beta-Ga2O3 in C2/m, In on Ga's site next to interstitial O, in its lowest form at each charge
functional: HSE06
remark: the pair may not be bound; it may have changed its form; not checked against measurements
ε(0/-2) − E_VBM at -2% biaxial (001) strain: 3.040 eV

4H-carborundum, Ga_Si–O_C center, lowest-energy configuration for each charge state
functional: HSE06
remark: it may have changed its form; not checked against measurements
ε(0/-1) − E_VBM at -2% biaxial (001) strain: 2.907 eV